Calculated properties

1. orthorhombic Mg5Rh6Cu [Immm, No. 71], (001) slab, t_film = 19.4 Å: HSE06 work function 4.27 eV
2. Mn4Co3Ni [I4/mmm], (100) surface, 6.0 Å film: HSE12 density of states within about 0.2 eV of the Fermi level 0.226 states/eV per atom, largest spin moment on one atom 4.044 μB
3. Ti3AuAl2 [Cmmm], (100) surface, 3.9 Å film: HSE06 density of states within about 0.2 eV of the Fermi level 1.195 states/eV per atom
4. hexagonal Hf4AlC2Se [P-6m2, No. 187]: LDA density of states within about 0.2 eV of the Fermi level 0.202 states/eV per atom
5. tetragonal Ir3Rh [P4/mmm, No. 123], point defect V_Ir⁰ (next to 8 Ir and 4 Rh), simulation box of 32 atoms: MVS density of states within about 0.4 eV of the Fermi level 0.971 states/eV per atom
6. alpha-ThSi2-type lanthanum digermanide, point defect As_Ge, 1 of 20 replaced: HSE06 substitution energy -0.30 eV
7. MnAlF5 [Cmcm], Ga substituting for Al, 1 in 6: PBEsol net spin moment of the cell 30 μB, largest spin moment on one atom 4.272 μB
8. Ti6C5O [C2/m], (010) surface, 4.5 Å film: HSE06 work function 4.07 eV
9. Fr2GeP2 [Ibam], neutral Ge-on-P antisite, 30-atom cell: GAM net spin moment of the cell 1.001 μB, largest spin moment on one atom 0.264 μB
10. rhombohedral Rb3K2AgSb2 [R-3m, No. 166], point defect V_Rb⁰ (next to 6 K, 2 Rb and 6 Sb), 32-atom supercell, referenced to the pure elements: PBEsol defect formation energy 0.93 eV
11. tetragonal Ti6Ru4CuRh [I4/mmm, No. 139]: optB88-vdW calculated band gap 0.00 eV
12. monoclinic LaInZnTe2Se [Pm, No. 6]: AM05 (remark: doubtful: it includes the strain energy of another functional's geometry) energy of formation -0.83 eV/atom
13. Ag2CdGeS4 [I-42m], (100) surface, 8.4 Å film: PBEsol electron affinity 5.18 eV
14. RbCo3O6, (010)-cut slab, thickness ≈ 13 Å, indices referred to the ordered cell: HSE06 calculated band gap 0.00 eV
15. trigonal Ca2PbBr6 [P-31m, No. 162], (10-10) slab, t_film = 12.6 Å: PBEsol+D3(BJ) electron affinity 2.93 eV
16. Ba2Cu2O3, (100)-cut slab, thickness ≈ 13 Å, indices referred to the ordered cell: HSE06 ionization energy 4.47 eV
17. La2PbO5 [Pbam]: HSE06 density 8.356 g/cm³, mean distance to the nearest neighbour 2.272 Å, lattice constant a 6.579 Å, lattice constant b 9.881 Å, lattice constant c 3.454 Å, mean distance from Pb to its 6 nearest neighbours 2.201 Å
18. orthorhombic AgHgSCl [Pmma, No. 51]: r2SCAN volume 25.6 Å³/atom
19. hexagonal Zr2VC [P63/mmc, No. 194], (10-10) slab, t_film = 11.1 Å: PBEsol (remark: doubtful: the cells may differ in a second way, such as a distortion that only some of them made, so their differences needn't come from the stated change) net moment 0.15 μB/atom
20. CaLa2Pt2PdSn3 [Amm2]: vdW-DF2 (remark: doubtful: it includes the strain energy of another functional's geometry) energy of formation -0.87 eV/atom
21. monoclinic AuI (gold monoiodide) [C2/m, No. 12], 2D sheet, layer count 4: r²SCAN+D3(BJ) mean electron mass 1.26 m_e
22. tetragonal Sc2Zr2Ag [I4/mmm, No. 139]: HSE06 calculated band gap 0.00 eV
23. tetragonal MnGe2 [I4/mcm, No. 140], (101) slab, t_film = 13.2 Å: r²SCAN+rVV10 work function 4.55 eV
24. Mg5Ta3N8 [R-3m], neutral Mg-on-Ta antisite, 32-atom cell, from the pure elements: r2SCAN defect formation energy 2.47 eV
25. monoclinic Mg4SnS3Te2 [Cm, No. 8]: PBEsol volume 21.8 Å³/atom
26. monoclinic Pt2GeSi [P21/m, No. 11], point defect V_Si⁰, 32-atom supercell, referenced to the pure elements: PBEsol defect formation energy 1.57 eV
27. orthorhombic La4Pt3Zn [Pmm2, No. 25], point defect V_La⁰ (next to 3 Pt and 4 Zn), 32-atom supercell, referenced to the pure elements: SOGGA (remark: doubtful: it includes the strain energy of another functional's geometry) defect formation energy 2.94 eV
28. orthorhombic Mg2In5Bi [Pbam, No. 55], (100) slab, t_film = 16.9 Å: PBEsol density of states within about 0.2 eV of the Fermi level 0.426 states/eV per atom
29. cubic Sc2CrH6 [Fm-3m, No. 225], (111) slab, t_film = 11.2 Å: r2SCAN electron affinity 2.17 eV
30. tetragonal Y2SiS [I41/amd, No. 141]: HSE06 calculated band gap 0.00 eV
31. monoclinic Pt2GaSi [P21/m, No. 11]: WC density of states within about 0.2 eV of the Fermi level 0.237 states/eV per atom
32. tetragonal Hf4Rh3Zn [I4/mmm, No. 139], (100) slab, t_film = 6.9 Å: HSE06 (remark: doubtful: the cells may differ in a second way, such as a distortion that only some of them made, so their differences needn't come from the stated change) work function 4.16 eV